| compound | symmetry | case | theory | result |
|---|---|---|---|---|
| NiRhTaZn | I-4m2 | - | PBEsol | D(E) averaged from about 0.2 eV below to about 0.2 eV above E_F 0.537 states/eV per atom; avg. Fermi velocity v_F 1.758 10⁵ m/s; shear modulus (VRH average) 67.43 GPa; modulus of elasticity (Hill average) 184.0 GPa; C11 252.5 GPa; C12 220.6 GPa |
| In8SnPb | C2/m | - | optB88-vdW | D(E) averaged from about 0.2 eV below to about 0.2 eV above E_F 0.444 states/eV per atom |
| NbMo2 | P4/nmm | - | HISS | D(E) averaged from about 0.2 eV below to about 0.2 eV above E_F 0.340 states/eV per atom |
| CGe3Si2Sn2 | Amm2 | under an applied pressure of 6 GPa | SCAN | D(E) averaged from about 0.2 eV below to about 0.2 eV above E_F 0.114 states/eV per atom |